Calculated properties

InF3(01-12), ligand transfer F* + Ga(CH3)3 → CH3* + GaF(CH3)2, which hands CH3 to a top In atom (originally bonded to 6 F), 1.17 nm² cell | HSE06-D3(BJ)//r2SCAN+rVV10 (remark: not checked against measurements; a ligand has nearly transferred in the adsorbed state) | adsorption energy before reaction (negative if bound) -1.32 eV